{"formula": "FeZn7", "sg": "No. 225", "xc": "r²SCAN", "largest atomic moment [μB]": 2.73, "magnetisation [T]": 0.27, "size of the spin polarisation at Fermi level [%]": 1, "lead of parallel spins over the best other order [meV per magnetic atom]": 13}
{"formula": "LiSc4O5(100) surface", "sg": "No. 87", "xc": "r²SCAN", "work function [eV]": 3.31}
{"formula": "ordered Mg0.5Hg0.5Te", "sg": "No. 160", "xc": "r²SCAN, from the elastic constants", "longitudinal sound speed of a polycrystal [km/s]": 3.13, "shear sound speed of a polycrystal [km/s]": 1.53, "Debye temperature from the elastic constants [K]": 156}
{"formula": "GeSi2O6", "sg": "C2/c", "xc": "HSE", "computed band gap [eV]": 6.63}
{"formula": "Ag2CuAsO4(112) surface", "sg": "No. 1", "xc": "r²SCAN", "remark": "may be polar", "surface energy [J/m²]": 0.56}
{"formula": "LiHfAl6(112) surface", "sg": "No. 123", "xc": "r²SCAN", "work function [eV]": 4.25}
{"formula": "CaAg10Al2", "sg": "No. 12", "xc": "r²SCAN", "energy of formation [eV per atom]": -0.13}
{"formula": "MnVSe3", "sg": "No. 11", "xc": "r²SCAN", "energy of formation [eV per atom]": -0.86}